Calculated properties

When gaseous CrF2 (name: chromium difluoride) is calculated with binary-encounter-Bethe (BEB) theory on G0W0 levels//ωB97X-D3(BJ) (remark: not checked against measurements), the total electron ionization cross section at 100 eV is 6.30 Å², the total electron ionization cross section at 200 eV is 5.79 Å², the total electron ionization cross section at 500 eV is 3.87 Å² and the total electron ionization cross section at 1000 eV is 2.48 Å².

We ran RPBE on S occupying Mo sites at the coincidence-lattice interface of tetragonal MoSi2(110) against N-terminated TaN(0001) (WC structure) (one solute atom per 0.71 nm², matched at 4:9 surface cells, rotated by 0.1°, TaN strained by 2.8% and 2.5%) (remark: not checked against measurements; an idealized interface, with no sites tried inside the TaN) and found that its E_seg at the most stable segregation site, relative to a substitutional site in bulk MoSi2 (negative if bound) is -4.33 eV.

We ran rev-vdW-DF2 on CHCCHC/Ir(100) and found that its q_Bader(ads) is -0.64 e, its ΔΦ upon adsorption (1 adsorbate per 1.19 nm²) is -0.52 eV and its highest harmonic vibrational frequency of the adsorbate is 3040 cm^-1.

When thermal ALD of CoSi2 on Co/Si-terminated CoSi2(110) from Co(CH2CHCH2)(CO)3, then Si2H6 (doses: 10 Pa for 2 s then 100 Pa for 10 s, with 5 s purges) is calculated with a mean-field microkinetic model on r2SCAN+rVV10//rev-vdW-DF2 (worse than guessing on published processes) (remark: this model missed its lab check; the model has no sink for the precursor's carbon, so any that stays limits growth; no growth of CoSi2, with solid C favoured; that may be false, as this functional puts deposition too far uphill), the net Co gain per ALD cycle at a substrate temperature of 200 °C is 0.00 atoms/nm², the net Si gain per ALD cycle at a substrate temperature of 200 °C is 0.00 atoms/nm², the net Co gain per ALD cycle at a substrate temperature of 300 °C is 0.00 atoms/nm², the net Si gain per ALD cycle at a substrate temperature of 300 °C is 0.00 atoms/nm², the net Co gain per ALD cycle at a substrate temperature of 400 °C is 0.00 atoms/nm² and the net Si gain per ALD cycle at a substrate temperature of 400 °C is 0.00 atoms/nm².

We ran DFT (PBEsol) on cubic zirconium(IV) carbide in Fm-3m, No. 225 (in shear on (110) along [1-10], other stresses relaxed) (remark: the same calculation in r2SCAN missed its lab check; in r2SCAN an instability sets in before the peak) and found that its theoretical strength in shear τth (first local maximum of the Cauchy stress) is 31.8 GPa.

We ran r2SCAN molecular dynamics on the recoil ejection of Si from the surface of bare Si(111), with adatoms and rest atoms (2×2) (kick along the outward normal to the Si atom, which has 4 Si-Si bonds to the surface and is outermost, 1.54 nm² cell at 0 K) (remark: not checked against measurements) and found that its estimated residual outward kinetic energy of Si after escape, for a recoil energy of 6.834 eV is 0.22 eV, its estimated residual outward kinetic energy of Si after escape, for a recoil energy of 7.073 eV is 0.59 eV, its estimated residual outward kinetic energy of Si after escape, for a recoil energy of 7.577 eV is 1.22 eV and its estimated residual outward kinetic energy of Si after escape, for a recoil energy of 8.694 eV is 2.43 eV.

When the Si–Ge bond-breaking reaction in the etching of SiGe by aqueous HF2⁻ with NH4⁺, modeled by the SiH3-GeH3 cluster (3 further explicit waters, etchant at 1 mol/L, its parts already together, associative path) is calculated with ωB97M-V/SMD//B3LYP-D4 (remark: this method missed its lab check; rough, as its top isn't a saddle; ωB97M-V's barriers for Ge and SiGe are far above those from measured etch rates), the Gibbs free energy barrier at 25 °C (largest rise from the reactants or any preceding minimum) is 81.1 kJ/mol and the log10 of the per-bond transition state theory rate in s⁻¹ at 25 °C with 1 M preformed etchant complex is -1.4.

We ran HISS on O interstitial near the amorphous Al2O3/amorphous In3GaZn2O8 interface (2.2 Å into the amorphous Al2O3 from interface 1, bonded to 1 Al + 1 In + 1 O at charge +2, bonded to 2 Al + 1 In at charge -2) (remark: one site in one model; shallow levels aren't counted; the defect moves or rebonds away from this site; its depth differs with its charge) and found that its equilibrium charge state for EF = E_VBM of a-In3GaZn2O8 is 2 e and its equilibrium defect charge in the n-type limit, EF = EC of amorphous In3GaZn2O8 is -2 e.